Simulation summary

## Si0.5Ge0.5(100)-(2×1), with one H on each dimer atom, etch step F2(g) → F (on a further Si and a further Ge) + F (on its neighbour Si), with the surface's Si-Ge parted (the first reaction of F2 near the Ge-Si dimer bond of (*Ge)2(*SiH)GeH), 1.22 nm² cell
HSE06-D3(BJ)//r2SCAN+rVV10 results
remark: not checked against measurements; one random arrangement of the alloy
reaction energy relative to the separated reactants: -5.69 eV

## the reaction cyclo[CCCHCHCH]* → cyclo[CCCCHCH]* + H* on Al-terminated RuAl(100)
RPBE//rev-vdW-DF2 results
remark: not checked against measurements
reaction energy with each species adsorbed separately: 1.34 eV

## HCOOH(a) → HCOO(a) + H(a) on the Co(0001) facet
RPBE//rev-vdW-DF2 results
remark: not checked against measurements
reaction energy with each species adsorbed separately: -0.61 eV

## AlH₃Cl(a) → AlH₂Cl(a) + H(a) on the Ir(111) facet
r2SCAN+rVV10//rev-vdW-DF2 results
remark: this method puts whole depositions too far uphill; a bond is so stretched that an adsorbate may be little more than its pieces
reaction energy with each species adsorbed separately: 0.07 eV

## reaction MoH2Cp2* + H* → MoH2(Cp)* + CpH* on Mo(321)
RPBE//rev-vdW-DF2 results
remark: this method puts whole depositions too far uphill
reaction energy with each species adsorbed separately: -0.39 eV

## bare (0001) face of ruthenium, reaction [C5H7O2]* + CoCp(CO)2 → [C5H7O2]Co(C5H5)(CO)* + CO (CoCp(CO)2 = dicarbonyl(cyclopentadienyl)cobalt) at a full inhibitor layer of acetylacetone (enol) (bound by Hacac → C5H7O2* + ½ H2; 2.5 per nm²), 1.57 nm² cell
r2SCAN+rVV10 results
remark: not checked against measurements
final-state energy with products adsorbed, relative to reactants at infinite separation: 1.59 eV
reaction energy between isolated reactants and isolated products: 1.72 eV

## the reaction COOH* → CO2* + H* on Pt(111)
r2SCAN+rVV10//rev-vdW-DF2 results
remark: not checked against measurements
reaction energy with each species adsorbed separately: 0.09 eV

## reaction Ni(iPr-amd)2* → Ni(iPr-amd)* + iPr-amd* on Ni-terminated δ-Ni2Si(100) (axes b < a < c), iPr-amd: N,N'-diisopropylacetamidinate
RPBE//rev-vdW-DF2 results
remark: this method puts whole depositions too far uphill
reaction energy with each species adsorbed separately: -1.78 eV

## bare (110) face of tungsten, reaction HfCp2Me2 → Hf(C5H5)2Me* + Me* (HfCp2Me2 = bis(cyclopentadienyl)dimethylhafnium) at a full inhibitor layer of acetylacetone (enol) (bound by Hacac → C5H7O2* + ½ H2; 2.7 per nm²), less one molecule per cell,, 1.48 nm² cell
optB88-vdW//r2SCAN+rVV10 results
remark: not checked against measurements
final-state energy with products adsorbed, relative to reactants at infinite separation: -0.74 eV

## non-crystalline HfO₂ with 6.7 surface OH groups per square nanometer, reaction C4H12NSi* + H2O → C4H13NOSi + H* at a full inhibitor layer of bis(dimethylamino)dimethylsilane (bound by SiMe2(NMe2)2 + H* → SiC4H12N* + C2H7N; 1.7 per nm²), 1.19 nm² cell
HSE06-D3(BJ)//r2SCAN+rVV10 results
remark: r2SCAN+rVV10 missed its lab check on layers' densities and losses; one patch of a glass that a learned potential made
final-state energy with products adsorbed, relative to reactants at infinite separation: 0.48 eV
reaction energy between isolated reactants and isolated products: 1.14 eV
desorption energy of the gaseous by-product: 0.66 eV

## OH-terminated a-MoO₃ (4.1 OH/nm²) as a model for molybdenum native oxide, reaction [C4H9O3P]H* + MoO2Cl2 → [C4H9O3P]MoO2Cl* + HCl at a full inhibitor layer of butylphosphonic acid (bound by BuPO3H2 + OH* → PC4H10O3* + H2O; 3.4 per nm²), 1.46 nm² cell
ωB97M-V//r2SCAN+rVV10 results
remark: not checked against measurements; a chelated product may be lower; one patch of a glass that a learned potential made
final-state energy with products adsorbed, relative to reactants at infinite separation: -0.39 eV
reaction energy between isolated reactants and isolated products: -0.16 eV

## non-crystalline Al₂O₃ with 7.2 surface OH groups per square nanometer, reaction O-[C3H9Si]* + MoCp2H2 → O-MoH(C5H5)2* + [C3H9Si]H (MoCp2H2 = bis(cyclopentadienyl)dihydridomolybdenum) at a full inhibitor layer of (dimethylamino)trimethylsilane (bound by SiMe3(NMe2) + H* → SiC3H9* + C2H7N; 2.7 per nm²), less one molecule per cell,, 1.11 nm² cell
optB88-vdW//r2SCAN+rVV10 results
remark: not checked against measurements; one patch of a glass that a learned potential made; the slab has a lower form
final-state energy with products adsorbed, relative to reactants at infinite separation: 1.13 eV
reaction energy between isolated reactants and isolated products: 1.18 eV

## CF₃CO(a) → CF₂CO(a) + F(a) on the Rh(211) facet
r2SCAN+rVV10//rev-vdW-DF2 results
remark: not checked against measurements; the slab's lower magnetic state isn't used
reaction energy with each species adsorbed separately: -0.89 eV

## GaN(0001), with three F for every four top Ga atoms, etch step *GaF2 + HCl(g) → *GaF2-Cl + H (on 1 N) (HCl splitting its H-Cl bond), 1.05 nm² cell
RPBE//r2SCAN+rVV10 results
remark: not checked against measurements; other bonds change too; the polar slab has an unscreened field
reaction energy relative to the separated reactants: -0.27 eV

## native oxide of tungsten, modeled as amorphous WO₃ with 4.1 OH per nm², reaction C2H3O2* + H* → AcOH at a full inhibitor layer of acetic acid (bound by AcOH + OH* → C2H3O2* + H2O; 3.4 per nm²), 1.46 nm² cell
optB88-vdW//r2SCAN+rVV10 results
remark: r2SCAN+rVV10 missed its lab check on layers' densities and losses; one patch of a glass that a learned potential made
reaction energy before product desorption: 0.62 eV
energy of reaction to the separated products: 1.44 eV
desorption energy of the gaseous by-product: 0.82 eV

## reaction SiBr3Cl* → SiBr2Cl* + Br* on Si-terminated ZrSi2(021) (axes c < a < b)
RPBE//rev-vdW-DF2 results
remark: not checked against measurements
reaction energy with each species adsorbed separately: -1.37 eV

## non-crystalline SiO₂ with 4.1 surface OH groups per square nanometer, reaction O-[C5H13O2Si]* + HfCp(NMe2)3 → O-Hf(C5H5)(NMe2)2* + [C5H13O2Si]NMe2 (HfCp(NMe2)3 = (cyclopentadienyl)tris(dimethylamido)hafnium) at a full inhibitor layer of trimethoxy(propyl)silane (bound by Si(nPr)(OMe)3 + H* → SiC5H13O2* + CH4O; 2.8 per nm²), less one molecule per cell,, 1.45 nm² cell
HSE06-D3(BJ)//r2SCAN+rVV10 results
remark: not checked against measurements; one patch of a glass that a learned potential made; the slab has a lower form
final-state energy with products adsorbed, relative to reactants at infinite separation: 0.97 eV

## mixed OH- and H-terminated Ge(100)-(2×1), one of each on every dimer, OH all on one side of the dimer row, reaction O-H* + Hf(NEtMe)4 → O-Hf(NEtMe)3* + HNEtMe (first ligand exchange), 1.28 nm² cell
HSE06-D3(BJ)//r2SCAN+rVV10 results
remark: not checked against measurements
energy of the separated products relative to the separated reactants: -1.78 eV
reaction energy ΔE, separated reactants → separated products, at the most favorable site found: -1.80 eV
reaction energy ΔE, separated reactants → adsorbed products (before desorption): -2.34 eV
desorption energy of the gaseous product: 0.56 eV

## splitting of adsorbed SiF₃CH₃ into adsorbed SiF₂CH₃ and one F adatom on the Si-terminated (112) face of tetragonal MoSi₂ precovered with fluorine at an areal density of 14.5 atoms/nm², 1.24 nm² cell
rev-vdW-DF2 results
remark: not checked against measurements; the surface itself rearranges; the layer rearranges into a lower form than its reference; an adsorbed state may be short-lived; the layer rearranges into a higher form than its reference, and a lower one may exist; the layer has a lower arrangement that the search missed; may include a further rebuilding of the surface
reaction energy with each species adsorbed separately: 1.31 eV

## otherwise H-covered 4H-SiC(0001) with bilayer steps, reaction SiH2(g) → SiH2* (addition to dangling bonds; the Si atom bridges the two sites) at an atom of a step's edge and a top atom bonded to it (bare C and bare Si), 2.62 nm² cell
rev-vdW-DF2//r2SCAN+rVV10 results
remark: not checked against measurements; a structure isn't fully relaxed
reaction energy from separated reactants to product: -3.27 eV

## elementary step SiBr₂Cl₂* + * → SiBr₂Cl* + Cl* on tetragonal WSi₂(112) with Si termination
optB88-vdW//rev-vdW-DF2 results
remark: not checked against measurements
reaction energy with each species adsorbed separately: -1.58 eV

## decomposition CH₃N* → CH₃* + N* over Al-terminated γ-TiAl(110)
RPBE//rev-vdW-DF2 results
remark: not checked against measurements
reaction energy with each species adsorbed separately: -0.73 eV

## reaction Al(N(CH3)2)(iPr-amd)* → Al(iPr-amd)* + N(CH3)2* on Al/Co-terminated CoAl(110), iPr-amd: N,N'-diisopropylacetamidinate
optB88-vdW//rev-vdW-DF2 results
remark: this method puts whole depositions too far uphill
reaction energy with each species adsorbed separately: 0.25 eV

## reaction N2* → 2 N* on Si-terminated CoSi2(111) precovered with 16.1 Si per nm², 1.12 nm² cell
optB88-vdW//rev-vdW-DF2 results
remark: not checked against measurements; the surface itself rearranges; the products may have a lower form, or attract
reaction energy with each species adsorbed separately: 0.28 eV